First-principles data

## trigonal TiVPt3Si5 (P3m1), Fe_Pt (site 3 of 3), 1 in 9
r²SCAN results
cell parameter a: 3.840 Å
unit cell dimension c: 12.55 Å
average distance from the dopant site to its 8 nearest neighbors: 2.324 Å
relative variation of the volume per atom: -1.852 %

## monoclinic Cu2CdSnS3Se (Cm), neutral S_Se, 32-atom cell, from the pure elements
SevenNet-l3i5 (machine-learned potential) results
ΔE_f: -0.07 eV